Simulation summary

- Sn2SeS3 (Cm): r2SCAN+rVV10 mean Sn Bader volume 15.0 Å^3, mean Se Bader volume 30.1 Å^3, mean S Bader volume 27.9 Å^3
- orthorhombic PtF4 (P212121): r²SCAN mean Pt Bader volume 12.4 Å^3, mean F Bader volume 12.5 Å^3
- hexagonal Mg3PdPt2Ga3 (P-62m): r²SCAN mean Mg Bader volume 5.6 Å^3, mean Pd Bader volume 22.4 Å^3, mean Pt Bader volume 28.4 Å^3, mean Ga Bader volume 16.9 Å^3
- orthorhombic Hf2ZrSnN (Cmcm): r²SCAN mean Hf Bader volume 16.1 Å^3, mean Zr Bader volume 16.0 Å^3, mean Sn Bader volume 28.4 Å^3, mean N Bader volume 12.3 Å^3